Co2PdNi (P-6m2) / HSE06 hybrid DFT / calculated band gap: 0.0 eV
Rh1 Sn2 (101) (I4/mcm, #140), 4.2 Å film / r2SCAN meta-GGA / N(E) within ~0.2 eV of E_F: 0.616 states/eV per atom
N1 O2 Zr6 (001) (Pnnm, #58), 14.6 Å film / vdW-DF2 / E_vac − E_F: 3.5 eV
Hf2Ni3CuAl2 (P3m1), neutral Al vacancy (next to 6 Ni), 32-atom cell / WC / N(E) within ~0.4 eV of E_F: 0.574 states/eV per atom
Co1 Cr8 (110) (I4/mmm, #139), 11.9 Å film / r2SCAN+rVV10 (remark: doubtful) / E_vac − E_F: 4.9 eV
Mo2S3Te (Pmm2), Fe substituting for Mo (site 4 of 4), 1 in 8 / rVV10 / calculated ε(lowest unoccupied) − ε(highest occupied): 0.000 eV
Sr3 Y1 Zn4 (110) (P4/mmm, #123), 13.2 Å film / HISS / N(E) within ~0.2 eV of E_F: 0.692 states/eV per atom
Mn4 Nb1 Zr1 (F-43m, #216), point defect Nb(Mn) (q = 0), 24-atom cell, from the pure elements / r2SCAN meta-GGA / defect formation energy: 0.3 eV
Mg1 S1 Se2 Zn2 (Cm, #8) / GGA-PBEsol / median ħω of optical transitions: 5.626 eV
Mo1 Re1 S3 Se1 (Cm, #8), ultrathin sheet, 3 layers / optB88-vdW (remark: doubtful) / E_vac − E_F: 4.2 eV
C4 Ta3 Zr1 (Pmmm, #47), point defect v(Ta) (q = 0) (site 2 of 2), 32-atom cell, from the pure elements / HSE06 hybrid DFT (remark: doubtful: it includes the strain energy of another functional's geometry) / defect formation energy: 5.4 eV
Ti2Ni-type Hf2Rh, point defect Nb(Hf) (6-fold site), 1 in 16 / PBEsol+DMFT / largest long-lived d-shell local moment in the paramagnetic state: 0.221 μB / largest equal-time local magnetic moment of any d shell: 1.749 μB
As2 Ge1 Mg1 (I-42d, #122), point defect Zn(Mg), 1 in 8 / r2SCAN meta-GGA / lattice constant a: 5.922 Å / lattice parameter c: 11.13 Å / average distance from the dopant site to its 4 nearest neighbors: 2.515 Å / volume change per atom: -1.039 %
Ga1 In2 P3 (Cm, #8), point defect v(Ga) (q = 0) (site 1 of 2), 36-atom cell, from the pure elements / HSE06 hybrid DFT (remark: doubtful: it includes the strain energy of another functional's geometry) / defect formation energy: 5.4 eV
Ge2 Ni7 Si1 (100) (I4/mmm, #139), 5.4 Å film / GGA-PBEsol / N(E) within ~0.2 eV of E_F: 0.654 states/eV per atom
Al2 La3 Sn2 (100) (Immm, #71), 4.4 Å film / r2SCAN meta-GGA / calculated band gap: 0.0 eV